Calculated properties

[PBEsol] hydroxylated m-ZrO₂(001) surface at a bridging OH coverage of 7.5 nm⁻², band of the bend of OH bonded to Mo and two Zr (mixed with the bend of OH bonded to two Zr; the higher in wavenumber of 2 such; one mode per cell) at the reacting site after the step O-H* + MoO2Cl2 → O-MoO2Cl* + HCl, 1.1 nm² surface cell (remark: such values missed their lab check in r2SCAN+rVV10; the product may have lower forms): band position (harmonic approximation) = 751 cm^-1
[transition-state theory on r2SCAN+rVV10] NH₂/H-terminated Si(100)-(2×1) (one of each per dimer, all NH₂ on one side of the row), etch step (*Si)2(*SiH)Si(NH2) + HBr(g) → (*Si)2(*SiH)SiBr + NH3(g) (HBr replacing NH2), cell area 1.18 nm² (remark: this method missed its lab check on barriers; a higher saddle may lie on the way; a lower path may exist; the saddle covers only a later part of the step): base-10 logarithm of the first-order rate constant in s⁻¹ for reaction of the adsorbed reactant at 25 °C = 4.5, base-10 logarithm of the first-order rate constant in s⁻¹ for reaction of the adsorbed reactant at 250 °C = 8.4, base-10 logarithm of the first-order rate constant in s⁻¹ for reaction of the adsorbed reactant at 600 °C = 10.6
[HSE06] monoclinic hafnium oxide, substitutional K impurity at the Hf site (remark: the host's gap may be too narrow): E(+1/0) - E_VBM = 0.87 eV
[PBEsol on HSE06 geometries] β-Si3N4 (P63/m), P on Si's site next to Ti on Si's site, charge 0, spin 1/2, about C1 symmetry, nucleus: Ti with 4 N at 1.91 to 1.98 Å, part of the defect and with the most spin: spin density integrated over the atom's Voronoi cell = 0.722 electrons
[HSE06] vacant O site near the boundary between non-crystalline La₂O₃ and non-crystalline HfO₂, distance to interface 1 = 5.4 Å, in a-HfO₂, Hf coordination number 3 (remark: one site in one model): net spin magnetic moment in charge state +2 = 0.00 μB, R_min(Hf-Hf) across the vacancy (charge +2) = 3.78 angstrom
[PBE0-D3(BJ)/SMD//B3LYP-D4] aqueous OH⁻ attack on the Si-H bond of the silicon native oxide model cluster Si(OSiH₃)(SiH₃)₂-H in the presence of N(CH₃)₄⁺, with 3 extra water molecules treated explicitly, 1 mol L⁻¹ preassembled etchant, via an associative pathway (remark: this method missed its lab check; no saddle was found, so a constrained structure stands in for it): Gibbs free energy of TS2 (Si–H bond cleavage) relative to the separated reactants at 25 °C = 35.8 kJ/mol
[ωB97M-V/SMD//B3LYP-D4 with no outer waters] aqueous [Ru(C2H7NO)(OH)(H2O)4]⁺, octahedral, singlet, ligand bound by 1 amine N, protonated at alcohol O; ligand, in any protonation state: ethanolamine: intrinsic atomic orbital (IAO) charge of the Ru atom = 0.85 e, intrinsic atomic orbital charge on the ethanolamine ligand = 0.19 e, average net charge per water ligand from IAO population analysis = 0.13 e, intrinsic atomic orbital (IAO) charge of the hydroxo ligand = -0.58 e, q_IAO(most positive H) = 0.432 e
[RPBE//r2SCAN+rVV10] Ru(0001) surface, no adsorbates or surface termination groups, reaction Ru(EtCp)2 → Ru(EtCp)* + EtCp* (dissociative adsorption), 1.01 nm² supercell (remark: not checked against measurements): reaction energy relative to the separated reactants = -0.16 eV, reaction energy for the lowest-energy site found, from separated reactants to product = -0.36 eV
[HISS] O vacancy near the interface of a SiO₂ layer on the polar faces of Al₀.₂₅Ga₀.₇₅N, 5.9 Å into the amorphous SiO2 from interface 1, the metal face, (0001), of Al0.25Ga0.75N against SiO2, total charge 0, reaction: among the atoms of Si-Si + a free H atom, a step that forms Si-H (remark: one path at one site in one model; not checked against measurements): EFS relative to neutral site + free H atom = -3.36 eV
[rev-vdW-DF2] SiH3SiH2 adsorbed on Ru/Si-terminated CsCl-type RuSi(110) precovered with 16.5 Ru per nm², supercell area of 0.97 nm² (remark: the program warned about an electronic state; an adsorbed state may be short-lived): shortest Si-Ru distance (adsorbate Si, surface Ru) = 2.35 angstrom, shortest H-Ru distance (adsorbate H, surface Ru) = 1.69 angstrom, longest Si–H bond in the adsorbed species = 1.80 angstrom, Si–Si bond length in the adsorbate = 2.36 angstrom
[r2SCAN+rVV10] isolated Co adatom on Cu(111) whose top layer contains Cr at a fraction of 1/4 (remark: not checked against measurements; functionals disagree on its spin; the added element's arrangement is assumed): lowest hopping diffusion barrier = 0.417 eV, Ea (exchange mechanism, adatom with surface atom) = 0.825 eV
[r2SCAN+rVV10] amorphous Si₂N₂O with 1.7 × 10¹⁴ NH₂/cm², 3.4 × 10¹⁴ OH/cm² and 3.4 × 10¹⁴ NH/cm², etch step (*N)(*O)2SiF + HF(g) → (*O)2SiF2 + *NH (HF breaking the Si-N back bond), initial d(Si–F) = 1.59 Å, d(Si–O) = 1.62 and 1.62 Å, d(Si–N) = 1.70 Å at the reacting Si, cleaved bond 1.70 Å, cell area 1.18 nm² (remark: one patch of a glass that a learned potential made; one site of one small amorphous model; the surface is metastable, as it has a lower form): barrier ZPE correction (referenced to the adsorbed initial state) = -0.08 eV, zero-point correction to the barrier measured from the separated reactants = -0.01 eV, ΔE_ZPE of adsorption into the pre-reaction state = 0.07 eV
[PBE0-D3(BJ)//ωB97X-D3(BJ)] NiPr₂⁺ (rearranged structure) + SnH₃⁻ ion-pair channel of electron collisions with SnH₃(NiPr₂) in the gas phase (remark: not checked against measurements): thermochemical threshold at 0 K = 5.17 eV
[r2SCAN+rVV10] amorphous SiO₂ bearing 2.1 trimethylsiloxy groups and 2.1 OH groups per nm², etch step (*O)3Si(OH) + HF(g) + NH3(g) → (*O)3SiF + H2O(g) + NH3(g) (HF replacing OH, with NH3 as the proton's relay), at the silicon atom originally bound to oxygen at 1.60, 1.61, 1.62 and 1.65 Å, with the 1.62 Å bond being cleaved, 1.45 nm² slab model (remark: one patch of a glass that a learned potential made; one site of one small amorphous model): length of the newly formed Si–F bond in the product = 1.58 angstrom
[r2SCAN] In-Zn-O in the amorphous phase (In:Zn at. ratio 2:1), In atom (bonded to 6 O; 2.71 Å from the defect) at interstitial H (charge +1; as a hydroxyl; nearest metals In at 2.7 Å, In at 2.8 Å, Zn at 2.8 Å, In at 2.9 Å and In at 3.1 Å) (remark: not checked against measurements; a learned potential made the glass; without the cell's charged background, about 0.2 eV higher per unit of positive charge; with the core hole its sign may differ): initial-state contribution to the In 1s binding energy shift from the average over In atoms in the defect-free film = 0.16 eV, initial-state In 1s core-level shift (CLS) from the same atom's binding energy in the pristine structure = 0.07 eV
[r2SCAN+rVV10 on r2SCAN geometries] added Co atom in a-GeO₂, q = +3, EF = Eg/2 above the VBM, average of the lowest-energy sites of all cells (remark: not checked against measurements; a learned potential made the glass): solution energy referenced to bulk Co = 2.50 eV, solution energy referenced to the isolated Co atom = -2.40 eV
[ωB97M-V/SMD//B3LYP-D4] the aqueous oxidation of the Ge-Ge bond of GeH2-Ge on an edge of a ten-atom cage cut from germanium and capped with H, as on a (100) face (a cluster model of germanium) by H2O2, 3 further explicit waters, etchant at 1 mol/L, one-step oxidation (remark: this method missed its lab check; B3LYP-D4 and ωB97M-V disagree, so the saddle may be misplaced; probably too high, as this functional overestimates saddles with a long O-O bond; ωB97M-V's barriers for Ge and SiGe are far above those from measured etch rates): ΔG‡ at 25 °C (maximum rise in G from the reactants or any prior minimum) = 172.7 kJ/mol, log10(k_Eyring/s⁻¹) per bond at 25 °C with 1 mol/L etchant = -17.5, base-10 logarithm of the second-order rate constant per bond in L/(mol·s) from the Eyring equation at 25 °C and infinite dilution = -17.5
[HSE06] HZO (Pc), substitutional S impurity at the O site, O site, CN = 1 Hf + 2 Zr, ⟨d⟩ = 2.11 Å, M = 0 μB (q = 0) and 1 μB (q = -1), metastable geometry for q = 0 (remark: the host also self-traps holes; such values missed their lab check): PL FWHM (0 K, hole capture, initial charge -1) = 0.52 eV
[PBEsol on r2SCAN geometries] orthorhombic nickel monosilicide (Pnma), Crᵢ migration, c > a > b: magnetic moment of Cr in the lowest-energy state = 0.38 μB
[LAK on r2SCAN geometries] α-Ga2O3 (R-3c) with Ti on 6.25% of the Ga sites (2.6×10²¹ cm⁻³), periodic array of neutral dopants, at the undoped r2SCAN lattice, site symmetry 1, no spin-orbit coupling (remark: not checked against measurements; another form is close in energy, and other methods may prefer it; one dopant per cell can't show mixed charge states): host-band free-carrier count per dopant = 0.00
[r2SCAN] MoP (P-6m2), free-standing 3.02 nm thick (0001) film, 19 atomic layers, both faces Mo-terminated, with 5.5 F atoms/nm² adsorbed in an ordered layer on the top face, 300 K, current along [11-20] (remark: not checked against measurements): G_ball/W = 21.0 G₀/nm, G_ballistic/A = 0.537 ×10¹⁵ S/m², per-area ballistic conductance ratio (G/A)/(G/A)_bulk = 0.896, conductivity ratio σ/σ_bulk assuming equal, constant relaxation times = 0.579, ballistic conductance relative to the clean film along the same crystal direction = 0.940
[rev-vdW-DF2 on r2SCAN+rVV10 geometries] amorphous Zr2Al2O7, one N2 molecule, at one cell's lowest site, centred 2.17 Å from the nearest atom of the undisturbed glass, closest contact N to Zr 2.47 Å (remark: not checked against measurements; a learned potential made the glass; bonds of the glass change; for the intact gas, which may also react with the glass): binding energy of the dissolved species in the host (free gas as zero, negative if bound) = 1.14 eV
[r2SCAN+rVV10] bare InAs(110), band of the antisymmetric C-H stretch of CH3 bonded to N (2 modes per cell) at the reacting site after the step SiMe3(NMe2) → SiMe3* + NMe2*, 1.6 nm² surface cell (remark: the product may have lower forms): harmonic wave number of the lowest-energy mode in the band = 3033 cm^-1, highest harmonic frequency in the band = 3046 cm^-1, ω_harm for an E-field along the surface normal = 3036 cm^-1, harmonic wavenumber for an electric field parallel to the surface = 3043 cm^-1
[r2SCAN+rVV10//rev-vdW-DF2] the reaction CHCCCHCCO* → CHCCCHC* + CO* on Ir(100) (remark: the same calculation in rev-vdW-DF2 missed its lab check): reaction barrier measured from the adsorbed reactant = 0.55 eV
[PBEsol] zincblende boron nitride, vacancy-assisted diffusion of substitutional Zn on B sites, path: the lowest for long-range travel, charge -4 (remark: the pair may not be bound; not checked against measurements): Em = 3.04 eV, pressure derivative of the migration barrier, dE_m/dP = 0.5 Å^3, strain derivative of the migration barrier for biaxial strain in the (001) plane (tensile positive), minimum over orientations = -138 meV/%, strain derivative of the migration barrier for biaxial strain in the (001) plane (tensile positive), maximum over orientations = 156 meV/%, min. dE_m/dε over orientations (uniaxial stress ∥ [110], tensile ε > 0) = -87 meV/%, upper limit over orientations of the slope of hopping barrier versus tensile strain, uniaxial loading along [110] = 84 meV/%
[DD-PBE0] interstitial O₂ molecule in 3:1:2 amorphous In-Ga-Zn oxide (ratio In:Ga:Zn), at a site beside a void where it rests at charge 0 as a triplet O₂ molecule, with O–Zn bonds of 2.27 Å and 2.13 Å (remark: a learned potential made the glass; not checked against measurements, and a related check on crystals missed; one site in one model; includes a lasting rearrangement of the glass): E_CBM - E(-1/-2) = 0.60 eV
[r2SCAN with semicore states] amorphous In-Ga oxide (In:Ga = 1:5), Ga atom (bonded to 4 O at 1.85 to 1.89 Å), defect-free, quenched sample 5 (remark: such values missed their lab check; a learned potential made the glass): ⁷¹Ga quadrupole coupling C_Q (eQV_zz/h) = 14.8 MHz
[DD-RSH-CAM] luzonite Ga₃AlAs₄, substitutional Ti impurity at the Ga site, alloy with an ordered atomic arrangement (remark: less sure for a partly filled d or f shell; this method missed its lab check): E(+1/0) - E_VBM = 0.22 eV, donor ionization energy (+1/0) = 1.67 eV, acceptor ionization energy (0/-1) = 1.28 eV, E_CBM - E(0/-1) = 0.61 eV
[r2SCAN] added Ir atom in a-MgSiO₃, q = +2, EF = Eg/2 above the VBM, average of the lowest-energy sites of all cells (remark: not checked against measurements; a learned potential made the glass): solution energy referenced to bulk Ir = 5.22 eV, solution energy referenced to the isolated Ir atom = -1.89 eV
[r2SCAN+rVV10//rev-vdW-DF2] the reaction HfI4(g) + 4/3 Si3H8(g) → HfSi2(s) + 2 SiI2(g) + 16/3 H2(g) (remark: this method missed its lab check, putting depositions too far uphill): E_elec(products) − E_elec(reactants) = 3.30 eV, ΔG at 200 °C with each gas at 1 bar = 0.37 eV, ΔG at 300 °C with each gas at 1 bar = -0.17 eV, ΔG at 400 °C with each gas at 1 bar = -0.72 eV
[r2SCAN] amorphous In-Ga-Zn oxide (In:Ga:Zn = 4:1:1), O atom (bonded to 3 In and 1 Ga; 3.53 Å from the defect) at interstitial H (charge -1; as a hydroxyl; nearest metals Zn at 2.4 Å, In at 2.7 Å, In at 3.1 Å, Ga at 3.1 Å and Ga at 3.2 Å) (remark: not checked against measurements; a learned potential made the glass; it may ionize in a larger cell; metals trap two of the electrons, and in HSE06 such forms are almost never as stable as charge +1; includes a lasting rearrangement of the glass; without the cell's charged background, about 0.2 eV higher per unit of positive charge; with the core hole its sign may differ): initial-state contribution to the O 1s binding energy shift from the average over O atoms in the defect-free film = -0.33 eV, initial-state O 1s core-level shift (CLS) from the same atom's binding energy in the pristine structure = 0.01 eV
[HSE06+D3(BJ)] interstitial O near the interface of amorphous Al2O3 on monolayer MoS2, 2.1 Å into the amorphous Al2O3 from interface 1, bonded to 1 Al + 1 O at charge +2, bonded to 2 Al + 1 H at charge -2 (remark: one site in one model; a metastable level; includes a wider rearrangement of the stack; not converged with the cell's size; an unsure charge correction; its depth differs with its charge; this method missed its lab check): defect level (+2/+1) above the valence band edge of monolayer MoS₂ = 1.15 eV, adiabatic (+2/+1) trap level below the monolayer MoS₂ conduction band = 0.97 eV, (+2/+1) charge transition level above the VBM of amorphous Al₂O₃ = 1.79 eV, energy from the +2/+1 transition level up to the amorphous Al₂O₃ CBM = 3.65 eV